Calculated properties

amorphous In-Zn oxide (In:Zn = 1:5), O atom (bonded to 4 Zn; 3.41 Å from the defect) at an O vacancy (charge +2; the missing O was bonded to 4 Zn; nearest metals Zn at 1.7 Å, Zn at 2.4 Å, Zn at 2.7 Å, Zn at 2.9 Å and In at 3.1 Å) by HSE06 on r²SCAN geometries (remark: such values missed their lab check; a learned potential made the glass; includes a lasting rearrangement of the glass) => quadrupole coupling C_Q of ¹⁷O 2.96 MHz
reaction Mo((CH3)3CN)2(NH)* → Mo((CH3)3CNH)((CH3)3CN)N* on Mo/N-terminated β-Mo2N(001) by harmonic transition-state theory on optB88-vdW//rev-vdW-DF2 (remark: the same calculation in rev-vdW-DF2 missed its lab check on barriers) => log10 of the forward rate constant in s⁻¹ (200 °C) -3.1, log10 of the forward rate constant in s⁻¹ (300 °C) -0.2, log10 of the forward rate constant in s⁻¹ (400 °C) 1.8, log10 of the backward rate constant in s⁻¹ (300 °C) 1.0
amorphous ternary oxide containing gallium and zinc in a mole ratio of 1 to 1, O atom (bonded to 2 Ga and 2 Zn; 3.55 Å from the defect) at interstitial H (charge +1; as a hydroxyl; nearest metals Zn at 2.3 Å, Zn at 2.4 Å, Zn at 2.4 Å, Zn at 2.6 Å and Ga at 3.6 Å) by LAK on r²SCAN geometries (remark: such values missed their lab check; a learned potential made the glass) => quadrupole coupling C_Q of ¹⁷O 1.53 MHz
As on Ga's site near the interface of Al2O3 on In0.5Ga0.5As(110), 5.0 Å into the In0.5Ga0.5As from interface 2, the lower (110) face of In0.5Ga0.5As against Al2O3, at a site bonded to 4 As by HISS (remark: one site in one model; the same calculation in HSE06 missed its lab check) => transition level above valence band of In0.5Ga0.5As (+2/+1) 0.24 eV, transition level above valence band of In0.5Ga0.5As (+1/0) 0.58 eV
single Si vacancy in the near-interface region of Si₃N₄ on (001)-oriented Si, site bonded to 2 N + 2 Si, 1.2 Å into Si from interface 1 by r²SCAN (remark: one site in one model; one charge is only metastable; the defect moves or rebonds away from this site; includes a wider rearrangement of the stack; its rebonding leaves an atom further out short of a bond; the same calculation in HSE06 missed its lab check) => transition level above valence band of Si (-1/-2) 1.28 eV
β-Ga₂O₃ (C2/m, No. 12), palladium dopant on a gallium site (Pd_Ga), 6-fold O-coordinated Ga site, mean distance 2.00 Å, total magnetic moment 0 μB for q = +1 and 1 μB for q = 0 by HSE06 (remark: the host also self-traps holes; such energies were too low in their lab check) => vertical emission energy if radiative (hole capture at charge 0) 1.20 eV, vertical photoionization energy (hole release from charge +1) 3.66 eV
Co replacing Si at the (114)[11̄0] STGB in C11b MoSi₂, solute on the roomiest Si site, 0.81 nm² of boundary per solute atom by r²SCAN (remark: not checked against measurements) => segregation energy from a substitutional site in bulk MoSi2 (negative if bound) -1.10 eV
the aqueous cleavage of the Si-O bond of Si(OSiH3)2(O⁻)-OSiH3 (a cluster model of SiO2 in an alkali) by HF, 3 further explicit waters, etchant at 1 mol/L, associative path by B3LYP-D4/C-PCM (remark: this method missed its lab check) => Gibbs energy rise at 25 °C (between the two points that set ωB97M-V's barrier) 65.5 kJ/mol
cubic Y2O3 (Ia-3), Cl on O's site, net spin 1 μB at charge 0 and 2 μB at charge -1 by HSE06 (remark: the host also self-traps holes; such energies were too low in their lab check) => vertical emission energy if radiative (hole capture at charge -1) 3.86 eV
H-terminated Si(100)-(2×1) with one H per dimer atom, reaction Si-H* + ZrI4 → Si-ZrI3* + HI (ligand exchange on a hydrogen-ended surface), periodic cell with a 1.18 nm² cross section by HSE06-D3(BJ)//r²SCAN+rVV10 (remark: its k-points omit Γ, so the gap may be too wide) => calculated gap of the thin slab with its surface states (before the step) 2.12 eV, highest occupied level of the slab (before the step, relative to vacuum) -5.50 eV, lowest unoccupied level of the slab (before the step, relative to vacuum) -3.38 eV, calculated gap of the thin slab with its surface states (at the transition state) 1.80 eV, calculated gap of the thin slab with its surface states (after the step, with any gaseous product gone) 1.97 eV, highest occupied level of the slab (after the step, with any gaseous product gone, relative to vacuum) -5.76 eV
ZrO2 (P21/c), baddeleyite structure, axes a < b < c, β = 99°, in shear on (011) along [100], other stresses relaxed by r²SCAN => distance between the Zr-O neighbours that the load stretches most (at 0% shear strain) 2.259 Å, distance between the Zr-O neighbours that the load stretches most (at 1.4% shear strain) 2.276 Å, distance between the Zr-O neighbours that the load stretches most (at 3.5% shear strain) 2.300 Å, distance between the Zr-O neighbours that the load stretches most (at 7% shear strain) 2.348 Å, distance between the Zr-O neighbours that the load stretches most (at 10.5% shear strain) 2.405 Å, distance between the Zr-O neighbours that the load stretches most (at 12.2% shear strain) 2.444 Å
hydroxylated α-Al₂O₃(0001) (15.3 bridging OH/nm²), band of the Al-O stretch of OH bonded to two Al and Hf (mixed with the motion of the slab's own bonds; antisymmetric Al-O stretch of OH bonded to two Al; the lower in wavenumber of 2 such; one mode per cell) at the reacting site before the step O-H* + (O)2HfCl2* → (O)3HfCl* + HCl (earlier: HfCl4 binds at O-H and loses Cl as HCl, then the grafted group loses Cl as HCl to another O-H), lateral cell size 1.4 nm² by PBEsol (remark: not checked against measurements; less sure, as it couples to atoms that were held; rough, from few k-points) => infrared intensity (per cell, summed over both in-plane directions) 0.2 km/mol